Simulation summary

- MnBi2Se2Te2, sheet: DFT (PBE) IP 5.11 eV
- ordered Cd₀.₅Hg₀.₅Te in Pmn2₁, no. 31, (100) facet, film thickness 6.9 Å: DFT (PBEsol) E_surf 0.20 J m⁻²
- TiS₂ in P-3m1, no. 164, 2D sheet, 5 monolayers: DFT (LDA) mean density of states in a window of roughly ±0.2 eV centred on E_F 0.205 states/eV per atom
- MnPS₃, P_Mn[0] center in a sheet, 30 atoms per supercell: DFT (PBE) (remark: not the ground state) E_vac − E_F 4.66 eV
- Al₂CS in R3m, no. 160, (11-20) facet, film thickness 13.8 Å: DFT (r2SCAN) E_surf 1.28 J m⁻²
- TaNb5N6 in P-6m2, Ti substituting for Nb (site 2 of 3), 6.67% Ti: DFT (PBEsol) mean density of states in a window of roughly ±0.4 eV centred on E_F 0.217 states/eV per atom
- YScN2 in C2/m, (010) surface, 6.7 Å film: DFT (PBE) theoretical bandgap 0.99 eV
- 3R-MoS₂, 2D sheet, layer number N = 1: HSE06@PBE (remark: doubtful: the step to a band edge, which was taken from another method's bands, may not hold here) E_vac − E_CBM 3.66 eV; vs experiment: MoS2 (P63/mmc): electron affinity 4 eV
- Li₂NbBiO₆ in R3, no. 146, Mo_Bi center, site fraction 1/4: DFT (PBE) (remark: doubtful: it includes the strain energy of another functional's geometry) substitutional energy -5.50 eV
- MnPdNiAl in P4mm, no. 99: DFT (PBE) bulk modulus B 146 GPa
- CdHgSSe in R3m, (11-20) surface, 4.2 Å film: hybrid DFT (HSE06) theoretical minimum vertical band gap 2.463 eV
- ordered W₀.₅Mo₀.₅Te₂ in Pmn2₁, no. 31: DFT (LDA) mean density of states in a window of roughly ±0.4 eV centred on E_F 0.342 states/eV per atom